1. Sr2Cu2ZnO2S2 in I4/mmm, (101) surface, ending in S over Cu, from the bulk band edges: r2SCAN electron affinity 2.49 eV
2. Te-I (11$\bar{2}$0) surface, terminated by 2 Te, with Te beneath, from the bulk band edges: HSE06 electron affinity 4.20 eV [expt.: Te (P3121): electron affinity = 4.44 eV (298 K)]
3. tetragonal CuAuAl$_2$Te$_4$ (101) surface in I$\bar{4}$, Te-terminated, with Al beneath, from the bulk band edges: r²SCAN+rVV10 electron affinity 3.94 eV
4. orthorhombic La$_3$InS$_6$ (010) surface in P2$_1$2$_1$2, terminated by half a plane of In, with S beneath, from the bulk band edges: r2SCAN electron affinity 4.89 eV